According to LDA on r²SCAN+rVV10 geometries, a free-standing rutile (P42/mnm) GeO2(110) slab with 6 cation layers (2×1 cell with bare faces: 1 Si substituted for Ge, 36 Å² cell, dopant layer = outermost cation layer) (remark: the same calculation in r2SCAN+rVV10 missed its lab check) has a segregation energy, E(Si at this site) − E(Si at slab center) of 0.192 eV per Si.
At the one-shot HSE06 on r²SCAN+rVV10 orbitals and geometries level, a Pca2_1 ZrO2 (010) slab in vacuum (6 cation layers) (Ps ∥ c, 2×1 supercell, clean faces, 1 Si-for-Zr substitution(s) per 54 Å², located in the surface cation layer) (remark: the same calculation in r2SCAN+rVV10 missed its lab check) shows a segregation energy, E(Si at this site) − E(Si at slab center) of -1.208 eV per Si.
According to r²SCAN+rVV10, a freestanding (101)-oriented tetragonal Hf0.5Zr0.5O2 (P42/nmc) thin film with a thickness of 6 cation layers (indexed on a 3.6 × 3.6 × 5.2 Å cell, Hf and Zr in alternate planes, 1×2 cell, bare, doped with 1 Si for Hf per 90 Å² cell, dopants in the second cation layer at the face with the lower vacuum level before doping) (remark: this method missed its lab check) has a segregation energy, E(Si at this site) − E(Si at slab center) of -0.139 eV per Si.
According to PBEsol on r²SCAN+rVV10 geometries, a free-standing (100) film of 6 cation layers cut from β (C2/m) Ga2O3 (indexed on a 12.2 × 3.0 × 5.8 Å cell, 2×1 cell, bare, doped with 1 Si for Ga and 1 N for O per 35 Å² cell, dopants in the outermost cation layer) (remark: the same calculation in r2SCAN+rVV10 missed its lab check) has a segregation energy, E(Si at this site) − E(Si at slab center) of 0.167 eV per Si.